Formula, Space group, Case, Functional, Remark, Surface energy [J/m2]
MgZnO2, P4/nmm, "(100) surface, 6.0 Å film", hybrid DFT (HSE06), -, 1.89
Zn₅Ag₄Pd, #123, "(101) facet, film thickness 9.1 Å", hybrid DFT (HSE06), doubtful: it includes the strain energy of another functional's geometry, 1.15